Computed values

[HSE06//r2SCAN+rVV10] F-substituted (1.0 N per nm², 3 F per N removed) GaN(10-10) with one F atop each top Ga and one H atop each top N, 0.99 nm² slab cell (remark: a rebuilt layer, which a real surface needn't reach): E_VBM − E_vac for the upper half of the slab = -8.65 eV, CBM of the slab's upper half vs. vacuum = -5.17 eV